First-principles data

bare NiAl(110), Br atom (bonded to 2 Ni and Al of the surface) of reacted SiBr4 (split into Br3Si (on Al and Ni) and Br (on Al and Ni)), coverage 1.08 per nm² | r2SCAN ΔSCF on r2SCAN+rVV10 geometries (remark: not checked against measurements; other products may be lower) | chemical shift of the bromine 3d5/2 binding energy relative to bromine bonded to silicon in SiBr₄ vapour, corrected by adding the work function of the adsorbate-free surface: -2.44 eV | initial-state contribution to the Br 3d5/2 core-level shift relative to Br bonded to Si in gas-phase SiBr₄, with the work function of the adsorbate-free surface added: 0.52 eV | Br 3d5/2 final-state shift (screening part only) vs. Si-bonded Br in SiBr₄(g), after adding the adsorbate-free surface work function: -2.96 eV
bare (0001) β-Si₃N₄, Br atom (bonded to Si of the surface) of reacted HBr (split into Br (on Si) and H (on N)), coverage 0.67 per nm² | HSE06 ΔSCF on r2SCAN+rVV10 geometries (remark: not checked against measurements; the surface is metastable, as it has a lower form; other products may be lower) | chemical shift ΔE_b of the bromine 3d5/2 binding energy relative to bromine bonded to hydrogen in HBr vapour: -2.37 eV